PBEsol predicts that B diffusion along the Σ3 (111)[1-10] symmetric tilt grain boundary in fcc Rh (remark: the same calculation in r2SCAN missed its lab check) has a segregation energy from the Rh lattice interior, most stable bulk site as reference (negative = stable segregation) of 0.00 eV.

RPBE gives zinc interfacial diffusion at the coincidence-lattice interface of Rh(111) against Al-terminated Al2O3(0001) in its α phase (3:1 coincidence cell, rotation angle 30°, Al2O3 strained by -2.2% and -2.2%) (remark: the same calculation in r2SCAN missed its lab check; an idealized interface; the cell's two interfaces act on each other across the thin layer) a segregation energy from the Rh lattice interior, most stable bulk site as reference (negative = stable segregation) of -0.25 eV.